Calculated properties

1. reaction Al(EtCp)I* → AlI* + (EtCp)* on Al-terminated NiAl(100): harmonic transition-state theory on RPBE//rev-vdW-DF2 (remark: an adsorbate's ring lies on the surface, and has nearly left its metal; the barrier may be far too high, as the path may not begin at the reactant's lowest pose) log10 of the forward rate coefficient in s⁻¹ at 200 °C 11.7, log10 of the forward rate coefficient in s⁻¹ at 300 °C 12.2, log10 of the forward rate coefficient in s⁻¹ at 400 °C 12.5
2. hexagonal vanadium nitride (VN) (P-6m2), F trapped at a vacancy of V: RPBE on rescaled r2SCAN geometries (remark: not checked against measurements) log₁₀(N_vac/N_host) for a trapped F fraction of 0.5 at T = 100 °C -33.0, log₁₀(N_vac/N_host) for a trapped F fraction of 0.5 at T = 400 °C -18.7, log₁₀(N_vac/N_host) for a trapped F fraction of 0.5 at T = 800 °C -12.1
3. (100) surface of Si0.5Ge0.5 with each dimer capped by OH at silicon and H at germanium, the groups alternating sides along the row, C atom (in C4H10Al; bonded to 2 H, C and Al; one of 2 alike) of reacted AlEt3 (split into C4H11AlO (with OH from the slab, with no bond to the surface) and C2H5 (on Si)), θ = 0.82 nm⁻²: PBEsol ΔSCF on r2SCAN+rVV10 geometries (remark: its lab check passed, but had no case like this; one random arrangement of the alloy; other products may be lower) BE(C 1s) relative to E_vac of the surface prior to adsorption (single-line experimental calibration) 288.66 eV
4. the reaction 1/2 [RhCl(CO)2]2(g) + 1/2 HCOOH(g) → Rh(s) + 1/2 CO2(g) + 2 CO(g) + HCl(g): RPBE//rev-vdW-DF2 (remark: this method missed its lab check, putting depositions too far uphill) ΔG at 200 °C with each gas at 1 bar -0.18 eV